When a (100)-oriented Rh2Si surface (Pnma, No. 62) (outer planes as cut: Si/Rh/Rh/Rh at depths of 0.0/0.3/1.1/1.3 Å, axes: 5.5 × 3.9 × 7.4 Å) is calculated with rev-vdW-DF2 (remark: not checked against measurements), the work function is 4.94 eV.
We ran RPBE//rev-vdW-DF2 on a (02-21)-oriented Ni2Al3 surface (P-3m1, No. 164) (outer planes as cut: Al2/Al/Ni/Ni at depths of 0.0/0.1/0.8/0.9 Å, axes: 4.0 × 4.0 × 4.9 Å) (remark: not checked against measurements) and found that its work function is 4.25 eV.
We ran optB88-vdW//rev-vdW-DF2 on a (100)-oriented CuAl surface (C2/m, No. 12) (outer planes as cut: Al/Al/Cu/Cu at depths of 0.0/0.3/1.2/1.3 Å, axes: 12.1 × 4.1 × 6.9 Å) (remark: not checked against measurements) and found that its work function is 4.21 eV.
When the (111) facet of titanium disilicide (TiSi2) (Fddd, No. 70) (outer planes as cut: Si/Ti/Ti/Si at depths of 0.0/0.3/1.3/1.6 Å, axes: 4.8 × 8.3 × 8.5 Å) is calculated with optB88-vdW//rev-vdW-DF2 (remark: not checked against measurements), the work function is 4.31 eV. Experiment gives TiSi2 (Fddd) a work function of 3.95 eV.
We ran rev-vdW-DF2 on the (101) facet of platinum silicide (PtSi) (Pnma, No. 62) (outer planes as cut: Pt/Pt/Pt2/Si at depths of 0.0/0.1/1.6/1.8 Å, axes: 5.7 × 3.6 × 6.0 Å) (remark: not checked against measurements) and found that its work function is 4.82 eV. When PtSi (Pnma) is measured, the work function is 5.4 eV (300 K).
When the (010) surface of ZrSi2 (Cmcm) (outer planes as cut: Zr/Si2/Zr/Si at depths of 0.0/2.1/4.3/5.0 Å, axes: 3.7 × 14.8 × 3.7 Å) is calculated with rev-vdW-DF2 (remark: not checked against measurements), the work function is 3.81 eV. Experimentally, ZrSi2 (Cmcm) has a work function of 3.9 eV (approximate mid-value of reported values).
We ran r²SCAN+rVV10//rev-vdW-DF2 on the (110) surface of ZrAl3 (I4/mmm) (outer planes as cut: Al4/Al2Zr2/Al4/Al2Zr2 at depths of 0.0/1.4/2.8/4.3 Å, axes: 4.0 × 4.0 × 17.3 Å) (remark: not checked against measurements) and found that its work function is 4.18 eV. When ZrAl3 (phase not stated) is measured, the work function is 3.31 eV (1400 K, approximate).
When the (101) facet of pentamolybdenum trisilicide (Mo5Si3) (I4/mcm, No. 140) (outer planes as cut: Mo/Mo/Si/Mo at depths of 0.0/0.7/1.1/1.3 Å, axes: 9.7 × 9.7 × 4.9 Å) is calculated with RPBE//rev-vdW-DF2 (remark: not checked against measurements), the work function is 4.05 eV.
When the (101) facet of titanium monosilicide (TiSi) (Pnma, No. 62) (outer planes as cut: TiSi/Si/Si/Si at depths of 0.0/0.4/1.2/1.5 Å, axes: 6.5 × 3.6 × 5.0 Å) is calculated with RPBE//rev-vdW-DF2 (remark: not checked against measurements), the work function is 4.21 eV.
When the (112) facet of copper (Cu) (Fm-3m, No. 225) (stepped surface with (111) terraces, unreconstructed) is calculated with r²SCAN+rVV10 on rescaled PBEsol geometries (remark: not checked against measurements), the work function is 4.62 eV. Measurements on the (112) surface of Cu (Fm-3m) find a work function of 4.53 eV (fcc, (112) face).
When the (210) surface of RuAl (Pm-3m) (outer planes as cut: Al/Ru/Al/Ru at depths of 0.0/0.7/1.3/2.0 Å) is calculated with r²SCAN+rVV10//rev-vdW-DF2 (remark: not checked against measurements), the work function is 4.37 eV.
We ran rev-vdW-DF2 on the (103) facet of niobium trialuminide (NbAl3) (I4/mmm, No. 139) (outer planes as cut: Nb/Al/Al/Al at depths of 0.0/0.6/1.2/1.7 Å, axes: 3.8 × 3.8 × 8.6 Å) (remark: not checked against measurements) and found that its work function is 3.77 eV.
We ran RPBE on the iridium (100) surface and found that its work function is 5.40 eV.
When the (110) surface of CoSi (P213) (outer planes as cut: Si/CoSi/Co/Co at depths of 0.0/0.6/1.2/1.5 Å) is calculated with RPBE//rev-vdW-DF2 (remark: not checked against measurements), the work function is 4.88 eV. In the lab, CoSi (P213) shows a work function of 4.87 eV (polycrystal).
When the (3 3 -2) surface of tungsten (W) (Im-3m, No. 229) (stepped surface with (110) terraces, unreconstructed) is calculated with LDA on rescaled PBEsol geometries (remark: not checked against measurements), the work function is 4.47 eV.
We ran optB88-vdW//rev-vdW-DF2 on the (101) facet of tungsten disilicide (WSi2) (I4/mmm, No. 139) (outer planes as cut: Si/W/Si/Si at depths of 0.0/1.0/2.0/3.0 Å, axes: 3.2 × 3.2 × 7.9 Å) (remark: not checked against measurements) and found that its work function is 5.19 eV. Measurements on WSi2 (I4/mmm) find a work function of 4.7 eV (300 K).
We ran optB88-vdW//rev-vdW-DF2 on a (10-11)-oriented WAl5 surface (P6_322, No. 182) (outer planes as cut: W/Al/Al/Al at depths of 0.0/0.3/0.6/1.0 Å) (remark: not checked against measurements) and found that its work function is 4.36 eV.
When the (100) facet of titanium trialuminide (Al3Ti) (I4/mmm, No. 139) (axes: 3.8 × 3.8 × 8.6 Å) is calculated with rev-vdW-DF2 (remark: not checked against measurements), the work function is 4.53 eV.
When the (021) facet of scandium monosilicide (ScSi) (Cmcm, No. 63) (outer planes as cut: Sc/Si/Si/Sc at depths of 0.0/1.1/1.6/2.8 Å, axes: 4.0 × 9.9 × 3.7 Å) is calculated with optB88-vdW//rev-vdW-DF2 (remark: not checked against measurements), the work function is 2.74 eV.
We ran optB88-vdW//rev-vdW-DF2 on the (100) facet of dinickel silicide (Ni2Si) (Pnma, No. 62) (outer planes as cut: Ni/Ni/Ni/Si at depths of 0.0/0.4/1.1/1.3 Å, axes: 5.0 × 3.7 × 7.0 Å) (remark: not checked against measurements) and found that its work function is 4.86 eV. In the lab, Ni2Si (Pnma) shows a work function of 4.9 eV.
We ran RPBE on Ag(111) under 3% of biaxial tension and found that its work function is 4.13 eV.
We ran r²SCAN+rVV10 on rescaled PBEsol geometries on the (223) facet of nickel disilicide (NiSi2) (fluorite structure, unreconstructed, terrace ending in a whole Si-Ni-Si layer, vicinal to (111), lowest-energy edge termination in PBEsol at midway chemical potentials, whose least coordinated atom is Si with 5 neighbours, stoichiometric) (remark: not checked against measurements) and found that its work function is 4.88 eV.
We ran optB88-vdW//rev-vdW-DF2 on the (10-11) facet of palladium silicide (Pd2Si) (P-62m, No. 189) (outer planes as cut: PdSi/Si/Pd/Pd at depths of 0.0/0.5/0.7/1.2 Å) (remark: not checked against measurements) and found that its work function is 4.94 eV. When Pd2Si (P-62m) is measured, the work function is 5.1 eV.
When the (40-41) facet of ruthenium metal (Ru) (P6_3/mmc, No. 194) (vicinal surface without reconstruction, (10-10) terraces ending in two closely spaced planes, edge termination ranked second in stability by PBEsol, whose most undercoordinated atom is 6-coordinate Ru) is calculated with PBEsol (remark: not checked against measurements), the work function is 4.65 eV. Measurements on Ru (hexagonal close packed, P63/mmc) find a work function of 4.71 eV.
We ran RPBE//rev-vdW-DF2 on a (110)-oriented PdAl surface (P2_13, No. 198) (outer planes as cut: AlPd/Al/Al/AlPd at depths of 0.0/0.7/1.1/1.7 Å) (remark: not checked against measurements) and found that its work function is 4.44 eV.
When the (111) facet of cobalt disilicide (CoSi2) (CaF2-type, unreconstructed terrace, full Si-Co-Si trilayer termination) is calculated with LDA on rescaled PBEsol geometries (remark: not checked against measurements), the work function is 5.27 eV.
When the (111) facet of gold (Au) (Fm-3m, No. 225) (surface relaxed with 1×1 periodicity, 16.7 Å slab terminated at a 2.38 Å interplanar gap) is calculated with r2SCAN, the work function is 5.15 eV. Experiment gives the (111) surface of Au (Fm-3m) a work function of 5.3 eV (single crystal, (111) face).
We ran optB88-vdW//rev-vdW-DF2 on the (101) facet of molybdenum disilicide (MoSi2) (I4/mmm, No. 139) (outer planes as cut: Si/Mo/Si/Si at depths of 0.0/1.0/2.0/3.0 Å, axes: 3.2 × 3.2 × 7.9 Å) (remark: not checked against measurements) and found that its work function is 5.16 eV. Experiment gives MoSi2 (I4/mmm) a work function of 4.73 eV.
We ran RPBE on a pseudomorphic Ru monolayer on Mo(110) (remark: the added element's arrangement is assumed) and found that its work function is 4.26 eV.
We ran RPBE//rev-vdW-DF2 on the (100) facet of platinum dialuminide (PtAl2) (Fm-3m, No. 225) (outer planes as cut: Pt/Al2/Pt/Al2 at depths of 0.0/1.5/3.0/4.4 Å) (remark: not checked against measurements) and found that its work function is 4.26 eV.
When the (011) facet of hafnium monosilicide (HfSi) (Pnma, No. 62) (outer planes as cut: Hf2/Hf2/Si2/Si2 at depths of 0.0/0.8/1.6/2.2 Å, axes: 6.9 × 3.8 × 5.2 Å) is calculated with rev-vdW-DF2 (remark: not checked against measurements), the work function is 4.13 eV.
When the (132) surface of Al3Sc (L12 structure, unreconstructed, vicinal to (111), lowest-energy edge termination in PBEsol at midway chemical potentials, whose least coordinated atom is Sc with 6 neighbours, with 0.33 more Sc atoms per period than the crystal and its terraces would have) is calculated with PBEsol (remark: not checked against measurements), the work function is 3.55 eV.